Computed values

first intermediate in the aqueous cleavage of the Si-N bond of Si(OH)3-NHCH3 (a cluster model of SiCN) by water (helped by H3PO4), 3 further explicit waters, etchant at 1 mol/L, associative path; at this point: adduct
functional: ωB97M-V/SMD//B3LYP-D4
Si-N Wiberg bond order (bond to the leaving group): 0.44
intrinsic atomic orbital charge on the central Si: 1.86 e
intrinsic atomic orbital charge on the leaving N: -0.62 e

the first transition state in the aqueous cleavage of the Si-N bond of SiF3-N(SiH3)2 (a cluster model of silicon nitride) by H3PO4 with H3O⁺, 3 further explicit waters, etchant at 1 mol/L, its parts already together, associative path; at this point: Si-O forms
functional: ωB97M-V/SMD//B3LYP-D4
Si-N Wiberg bond order (bond to the leaving group): 0.81
intrinsic atomic orbital charge on the central Si: 2.00 e
intrinsic atomic orbital charge on the leaving N: -1.34 e
Si-O Wiberg bond order (forming bond): 0.20

first intermediate in the aqueous cleavage of the Si-N bond of Si(NH2)2F-NHSiH3 (a cluster model of silicon nitride) by H2O2 (keeping its O-O bond), 3 further explicit waters, etchant at 1 mol/L, associative path; at this point: adduct
functional: ωB97M-V/SMD//B3LYP-D4
Si-N Wiberg bond order (bond to the leaving group): 0.77
intrinsic atomic orbital charge on the central Si: 1.79 e
intrinsic atomic orbital charge on the leaving N: -1.18 e
Si-O Wiberg bond order (new bond): 0.37

fourth intermediate in the aqueous cleavage of the Si-N bond of Si(NHSiH3)(NH2)2-NHSiH3 (a cluster model of silicon nitride) by HF2⁻, 3 further explicit waters, etchant at 1 mol/L, associative path; at this point: adduct
functional: ωB97M-V/SMD//B3LYP-D4
Si-N Wiberg bond order (bond to the leaving group): 0.75
intrinsic atomic orbital charge on the central Si: 1.76 e
intrinsic atomic orbital charge on the leaving N: -1.18 e
Si-F Wiberg bond order (new bond): 0.47

second transition state for cleavage of the Si-N bond in the silicon nitride cluster model Si(NH2)3-NHSiH3 by aqueous HF2⁻, 3 further explicit waters, etchant at 1 mol/L, associative path; at this point: H transfer
functional: ωB97M-V/SMD//B3LYP-D4
Si-N Wiberg bond order (bond to the leaving group): 0.55
intrinsic atomic orbital charge on the central Si: 1.76 e
intrinsic atomic orbital charge on the leaving N: -1.04 e

first transition state in the aqueous cleavage of the Si-N bond of SiCl(OH)2-NHSiH3 (a cluster model of nitride with leftover Cl) by water (helped by H3PO4), 3 further explicit waters, etchant at 1 mol/L, associative path; at this point: Si-O forms
functional: ωB97M-V/SMD//B3LYP-D4
Si-N Wiberg bond order (bond to the leaving group): 0.74
intrinsic atomic orbital charge on the central Si: 1.71 e
intrinsic atomic orbital charge on the leaving N: -1.17 e
Si-O Wiberg bond order (forming bond): 0.18

the first transition state in the aqueous cleavage of the Si-N bond of Si(OH)3-NH2 (a cluster model of silicon nitride) by F⁻, 4 further explicit waters, etchant at 1 mol/L, associative path; at this point: Si-F forms
functional: ωB97M-V/SMD//B3LYP-D4
Si-N Wiberg bond order (bond to the leaving group): 0.76
intrinsic atomic orbital charge on the central Si: 1.87 e
intrinsic atomic orbital charge on the leaving N: -1.02 e
Si-F Wiberg bond order (forming bond): 0.20

third intermediate in the aqueous cleavage of the Si-N bond of Si(NH2)(OH)2-N(SiH3)2 (a cluster model of silicon nitride) by HF2⁻, 3 further explicit waters, etchant at 1 mol/L, associative path; at this point: adduct
functional: ωB97M-V/SMD//B3LYP-D4
Si-N Wiberg bond order (bond to the leaving group): 0.38
intrinsic atomic orbital charge on the central Si: 1.86 e
intrinsic atomic orbital charge on the leaving N: -1.14 e

intermediate that forms as H3PO4 cleaves the Si–N bond of an aqueous Si(NH2)3-N(CH3)2 cluster representing SiCN, 3 further explicit waters, etchant at 1 mol/L, associative path; at this point: adduct
functional: ωB97M-V/SMD//B3LYP-D4
Si-N Wiberg bond order (bond to the leaving group): 0.43
intrinsic atomic orbital charge on the central Si: 1.72 e
intrinsic atomic orbital charge on the leaving N: -0.47 e
Si-O Wiberg bond order (new bond): 0.63

intermediate 1 for Si-N cleavage of SiF3-N(SiH3)2 (Si3N4 cluster model) by H2SO4 in aqueous solution, 3 further explicit waters, etchant at 1 mol/L, its parts already together, associative path; at this point: adduct
functional: ωB97M-V/SMD//B3LYP-D4
Si-N Wiberg bond order (bond to the leaving group): 0.76
intrinsic atomic orbital charge on the central Si: 1.98 e
intrinsic atomic orbital charge on the leaving N: -1.34 e
Si-O Wiberg bond order (new bond): 0.54

the second intermediate in the aqueous cleavage of the Si-N bond of Si(NH2)3-NHSiH3 (a cluster model of silicon nitride) by water (helped by ethylenediamine), 3 further explicit waters, etchant at 1 mol/L, associative path; at this point: adduct
functional: ωB97M-V/SMD//B3LYP-D4
Si-N Wiberg bond order (bond to the leaving group): 0.71
intrinsic atomic orbital charge on the central Si: 1.70 e
intrinsic atomic orbital charge on the leaving N: -1.18 e
Si-O Wiberg bond order (new bond): 0.48

the second intermediate in the aqueous cleavage of the Si-N bond of SiCl(OH)2-NHSiH3 (a cluster model of nitride with leftover Cl) by water, 3 further explicit waters, in pure water, associative path; at this point: adduct
functional: ωB97M-V/SMD//B3LYP-D4
Si-N Wiberg bond order (bond to the leaving group): 0.70
intrinsic atomic orbital charge on the central Si: 1.76 e
intrinsic atomic orbital charge on the leaving N: -1.15 e